With PBEsol+DMFT, we obtain for the CoRh2Ru(110) surface (P4/mmm) (7.5 Å thin film) a maximum dynamically screened moment of a d shell in the paramagnetic state of 1.384 μB, a maximum short-time (τ = 0) d-shell moment of 1.829 μB and a quasiparticle mass renormalisation of 2.461.
Calculations on Y2MgGeO6 (R-3) with vdW-DF3-opt1 yield a calculated Eg (direct) of 5.014 eV.
Calculations on Ta substituting for V in VWSn (I4/mmm) (1 in 10) with optB88-vdW (remark: doubtful: it includes the strain energy of another functional's geometry) yield a substitution energy of 0.29 eV.
Calculations on ScK3H5F (P1) with DFT (LDA) (remark: doubtful: it includes the strain energy of another functional's geometry) yield a ΔH_mix relative to K3ScF6 (C2/m) and K3ScH6 (C2/m) of -6.280 meV per atom.
With HSE12, we obtain for LuNaSe2 (R-3m) a calculated Eg (direct) of 4.273 eV.
Calculations on a neutral Sb vacancy in Ba2Mg2Sb2O (P63/mmc) (42-atom cell) with DFT-r2SCAN yield a mean outward displacement of first-shell atoms from the defect site of -0.174 Å and a greatest distance moved by any host atom of 0.174 Å.
Calculations on NaLiFe2P2 (P4mm) with MS-B86bl yield a DOS near EF (about ±0.4 eV) of 0.541 states/eV per atom.
Calculations on the (100) surface of AgVF6 (C2/m) (7.8 Å film) with DFT-PBEsol yield a calculated Eg (direct) of 1.127 eV.
Calculations on Al replacing Mg in RhMg2Ca (Pnma) (substituted fraction x = 1/16) with DFT-r2SCAN yield a DOS near EF (about ±0.4 eV) of 0.472 states/eV per atom.
With DFT-HSE06, we obtain for alpha-trizinc diphosphide (P42/nmc) a unit-cell parameter a of 8.099 Å and a c lattice constant of 11.41 Å. In experiments on Zn3P2 (P42/nmc), a = 8.1, c = 11.45 Å (tetragonal).
Calculations on In replacing Mn in HfMnMgSe4 (Imma) (substituted fraction x = 1/4) with DFT-HSE06 (remark: doubtful: the moment doesn't fit the electron count, so bands are partly filled on this k-mesh) yield a calculated largest eigenvalue gap in the neighborhood of the Fermi level of 0.819 eV, a calculated HOMO-LUMO energy gap ΔEHL of 0.000 eV, a total spin moment per cell of 5 μB and a maximum local spin moment of 4.581 μB.
Calculations on the (100) surface of VRh4Pt4 (I4/mmm) (8.1 Å film) with DFT-r2SCAN yield a DOS near EF (about ±0.2 eV) of 1.101 states/eV per atom.
With r2SCAN+rVV10, we obtain for PdTeI (P42/mmc) a DOS near EF (about ±0.4 eV) of 0.455 states/eV per atom.
With DFT-HSE06, we obtain for the Ga3NbTi4(100) surface (I4/mmm) (10.9 Å thin film) a calculated electronic band gap of 0.00 eV.
With DFT-HSE06, we obtain for Mg replacing Sr in Sc2Sr2BaO6 (I4/mmm) (substituted fraction x = 1/6) (remark: doubtful: it includes the strain energy of another functional's geometry) a substitution energy of 1.85 eV.
With PET-OMAD-S (machine-learned potential), we obtain for the PdSrTe(110) surface (I41md) (4.7 Å thin film) a surface energy of 0.58 J/m².